First-principles data

compound & symmetry & functional & calculated energy band gap [eV] \\
\hline
Ge$_2$TcSi$_{21}$O$_{48}$ & #1 & HSE06 & 2.5 \\